Calculated properties

According to DFT (r2SCAN), ScCoNiB2 in I-4m2 has an average Bader volume per Sc atom of 9.2 Å^3, an average Bader volume per Co atom of 10.9 Å^3, an average Bader volume per Ni atom of 11.0 Å^3 and an average Bader volume per B atom of 9.5 Å^3.